DFT results

Q: What does RPBE on rescaled PBEsol geometries give for the B step (close-packed, with a triangular microfacet) on the (111) surface of Co (space group Fm-3m) (unreconstructed, one layer high, from the vicinal (221) surface with terraces 7.1 Å wide) (remark: such dipoles came out smaller than the few measured ones)?
A: The step-edge dipole p_step per unit cell along the step (positive if the work function drops) is 0.201 D.